{"compound": "Hf2SiGeO8", "space_group": "I-4m2", "method": "SevenNet-l3i5 (machine-learned potential)", "energy of mixing ΔE_mix (reference states: HfSiO4 and HfGeO4, both in space group I41/amd) [meV atom⁻¹]": 4.717}